{"compound": "oxidation of the Ge–Si bond in the SiGe cluster model Ge(SiH3)(OH)2-SiH3 by HO2⁻ in water", "system": "explicit solvation by 6 extra waters, 1 molar etchant, oxidation in more than one elementary step", "method": "ωB97M-V/SMD//B3LYP-D4", "remark": "this method missed its lab check", "electronic energy of the reactant complex relative to the isolated reactants [kJ/mol]": -56.0, "electronic energy of the first transition state (Si-O bond formation) relative to the separated reactants [kJ/mol]": -49.7, "electronic energy of the intermediate relative to the separated reactants (with the bond whole) [kJ/mol]": -60.4, "electronic energy of the second transition state relative to the separated reactants (Ge-O forms, Ge-Si breaks, O-O breaks and H transfer) [kJ/mol]": -47.7, "electronic energy of the product complex relative to the isolated reactants [kJ/mol]": -522.9}